DFT results

| Crystal | Case | Method | Remark | Result |
|---|---|---|---|---|
| polar Pca2_1 ZrO$_2$(111) slab between the (0001) faces of two ruthenium electrodes shorted together | 6 cation planes thick, hcp Ru strained to fit the film, abrupt single-domain model, polarization counted from cubic fluorite, with 1/2 O added and 1/2 H added for each outermost cation at its top interface | PBEsol on r2SCAN+rVV10 geometries | not checked against measurements; such voltages were far off in lab checks, mostly with the wrong sign | built-in potential at zero displacement field (top minus bottom electron barrier) 0.25 V |
| CoSi$_2$(111) with an Si-Co-Si surface trilayer, originally bare, with an adsorbed S density of 16.4 atoms nm⁻² | periodic surface cell, 1.10 nm² in area | r2SCAN+rVV10 | a rebuilt layer, which a real surface needn't reach; from a provisional projection | mean ICOHP of the intact Si–Co back bonds before modification, for surface Si bonded to 1 S of the added atoms -1.97 eV; ⟨ICOHP⟩ of intact Si–Co backbonds, after modification, surface Si with 1 added S -1.99 eV |
| a-In-Zn-O (cation ratio In:Zn = 2:1) | O atom (bonded to 3 In and 1 Zn; 2.68 Å from the defect) at interstitial H (charge -1; as a hydroxyl; nearest metals In at 2.4 Å, In at 2.5 Å, In at 2.6 Å, Zn at 2.6 Å and In at 2.9 Å) | r2SCAN meta-GGA | not checked against measurements; a learned potential made the glass; the structure isn't a minimum in HSE06; it may ionize in a larger cell; metals trap two of the electrons, and in HSE06 such forms are almost never as stable as charge +1; includes a lasting rearrangement of the glass; without the cell's charged background, about 0.2 eV higher per unit of positive charge; with the core hole its sign may differ | ΔE$_B$(O 1s, initial state) with respect to the pristine-film O average 0.03 eV; defect-induced initial-state shift in the O 1s binding energy of the same atom 0.32 eV |
| dissociation of adsorbed SiH$_3$SiH$_2$ into adsorbed SiH$_3$ and SiH$_2$ on the Ru/Si-terminated (110) surface of CsCl-structured RuSi bearing 8.2 Si atoms per nm² | slab area 0.97 × 10⁻¹⁴ cm² per cell | rev-vdW-DF2 | this method missed its lab check on clean surfaces' barriers; a pose with a barely broken bond is lower; an adsorbed state may be short-lived | reverse E$_a$ relative to isolated adsorbed products 1.11 eV |
| a-In–Ga–Zn–O with cation ratio In:Ga:Zn = 4:1:1 | In atom (neighbours O at 2.04, 2.04, 2.07, 2.33 and 2.48 Å; nearest metal In at 3.25 Å; 2.59 Å from the defect) at an O vacancy (charge +2; the missing O was bonded to 4 In; nearest metals In at 2.0 Å, In at 2.6 Å, In at 2.6 Å, In at 2.7 Å and In at 3.6 Å) | r2SCAN meta-GGA | not checked against measurements; a learned potential made the glass; includes a lasting rearrangement of the glass; without the cell's charged background, about 0.2 eV higher per unit of positive charge; with the core hole its sign may differ | ΔE$_B$(In 1s, initial state) with respect to the pristine-film In average 0.50 eV; defect-induced initial-state shift in the In 1s binding energy of the same atom 0.45 eV |
| Pt(111)/wz-Al$_{0.67}$Sc$_{0.33}$N(0001)/Pt(111) heterostructure under short-circuit conditions | 8 cation planes thick, ordered alloy with zigzag chains of the rarer cation, fcc Pt strained to fit the film, abrupt single-domain model, polarized from bottom to top, with one added N atom in the layer of cation plane 7 from the bottom, one per 55 Å², neutral cell | PBEsol on r2SCAN+rVV10 geometries | not checked against measurements | uncorrected formation energy of the extra N referenced to N$_2$ at 0 K 2.56 eV |
| monoclinic P21/c Hf$_{0.5}$Zr$_{0.5}$O$_2$ co-doped with La (6.25%) and W (3.12%) on the cation sublattice | cell and ions relaxed to zero stress, single Zr$_{15}$Hf$_{14}$La$_2$WO$_{64}$ SQS cell | r2SCAN+rVV10 | - | crystal density 7.867 g cm⁻³; effective polar-mode frequency 329 cm⁻¹ |
| β-silicon nitride | N-site vacancy neighboring H at an interstitial site (V$_{N}$–H$_{i}$), nitrogen site having 3 silicon neighbours, mean distance 1.73 Å, excess of spin-up over spin-down worth 1 μB at charge +1 and 0 μB at charge 0, charge +1 relaxed to a metastable form | r2SCAN meta-GGA | one charge is never the lowest (negative U); this method missed its lab check | E(0/+) - E$_{VBM}$ 0.24 eV; donor ionization energy (0/+) 4.75 eV |
| otherwise unpassivated GaN(11$\bar{2}$0) surface | reaction NH3(g) + C2H5* → NH2* + C2H6(g) (exchange with a surface group; the molecule's H atom bonds to the surface group's C atom, and the rest of the molecule stays on the surface) at a surface Ga atom, H on an adjacent N, 1.14 nm² surface cell | transition-state theory on rev-vdW-DF2//r2SCAN+rVV10 | not checked against measurements; the barrier may be largely the molecule's release from another site; the products lie above the transition state | common logarithm of the barrier-crossing frequency per free site, in s⁻¹, from the gas at 1 Torr and 700 °C 1.6; common logarithm of the barrier-crossing frequency per free site, in s⁻¹, from the gas at 1 Torr and 900 °C 1.8; common logarithm of the barrier-crossing frequency per free site, in s⁻¹, from the gas at 1 Torr and 1100 °C 2.0 |
| amorphous SiO$_2$ with a free OH coverage of 1.4 per nm² | reaction Si* + 2 AlCl3(g) → [2 Al in Si's place, with 2 Cl adsorbed]* + SiCl4(g) at a top Si atom (originally bonded to 4 O), periodic surface cell, 1.45 nm² in area | HSE06-D3(BJ)//r2SCAN+rVV10 | not checked against measurements; a state may be metastable; another Si also takes a fifth neighbour, which the equation doesn't show; one patch of a glass that a learned potential made; the site is in a strained three-membered ring; the surface is metastable, as it has a lower form | ΔE$_{rxn}$ of the conversion -2.61 eV |
| InGaZnO$_4$ (amorphous, quench rate = 270 K/ps) | O atom (neighbours Zn at 1.96 Å (which has 4 O), Zn at 2.02 Å (4 O), Zn at 2.06 Å (4 O), In at 2.22 Å (5 O)), quenched structure 6, no defects, broadening of 1 eV, energy axis shifted so the ZnO peak matches experiment | LAK with a full core hole on r2SCAN geometries | such values missed their lab check; a learned potential made the glass | E$_{onset}$ (O K-edge, σ = 0.25 Mb) 531.60 eV; O K-edge XAS centroid (528–548 eV) 538.14 eV; O K-edge NEXAFS peak position (1st of 3) 533.7 eV; O K-edge absorption peak energy (2nd of 3 peaks) 540.2 eV; energy of the 3rd of 3 absorption maxima at the oxygen K edge 544.3 eV |
| a-In–Ga–Zn–O with cation ratio In:Ga:Zn = 5:1:6 | O atom (bonded to 1 In, 1 Ga and 1 Zn; 3.69 Å from the defect) at interstitial H (charge -1; as H on metal; nearest metals Zn at 1.6 Å, Zn at 1.7 Å, In at 3.1 Å, In at 3.4 Å and Zn at 3.4 Å) | HSE06 on r2SCAN geometries | such values missed their lab check; a learned potential made the glass; usually not the lowest form at this charge; includes a lasting rearrangement of the glass | ¹⁷O NMR quadrupolar coupling parameter C_Q 4.52 MHz |
| S on Si's site near the interface of SiO2 on Si(001) (model 3) | in the silicon, 3.7 Å away from interface 1 | HISS | one site in one model; shallow levels aren't counted | preferred charge state for a Fermi level at the Si valence-band edge 1 e; stable charge state with the Fermi level at the conduction band minimum of Si 0.00 e |
| Al_Si at the (114)[1$\bar{1}$0] symmetric tilt grain boundary in C11b WSi$_2$ | solute swapped for a Si atom 2.6 Å from the plane of the boundary, one per 0.82 nm² of boundary area | r2SCAN meta-GGA | not checked against measurements | solute segregation energy, referenced to a substitutional site in bulk WSi$_2$ (negative values favour segregation) 0.05 eV |
| a-In-Ga-O (cation ratio In:Ga = 1:1) | O atom (of those within 4 Å) whose 1s level changes most at an O vacancy (charge +2) | LAK with a full core hole on r2SCAN geometries | such values missed their lab check; a learned potential made the glass; some sites aren't minima in HSE06; some sites include a lasting rearrangement of the glass | shift in the O K-edge absorption threshold from that of the same atom with no defect, average of the 10 sites with bonds to 2 indium and 1 gallium atoms -0.21 eV; shift in the O K-edge absorption threshold from that of the same atom with no defect, average of the 3 sites with bonds to 2 indium and 2 gallium atoms 0.13 eV; O K-edge NEXAFS onset shift from the defect-free reference at the same atom, averaged over 3 sites with 3 In nearest neighbors -0.46 eV; shift in the O K-edge absorption threshold from that of the same atom with no defect, average of the 9 sites with bonds to 3 indium and 1 gallium atoms 0.10 eV; O K-edge NEXAFS onset shift from the defect-free reference at the same atom, averaged over 3 sites with 4 In nearest neighbors 0.11 eV; shift in the O K-edge absorption threshold from that of the same atom with no defect, average of the 9 sites with bonds to 1 indium and 2 gallium atoms -0.05 eV |
| single Bi atom adsorbed at the B step edge (triangular microfacet) of Au(111) | - | transition-state theory on PBEsol with r2SCAN+rVV10's prefactor | the same calculation in r2SCAN+rVV10 missed its lab check on barriers; only a scale, as the barrier is under 3 kT | terrace hopping rate per path at 250 °C 1.5e+11 s⁻¹; terrace hopping rate per path at 400 °C 2.5e+11 s⁻¹ |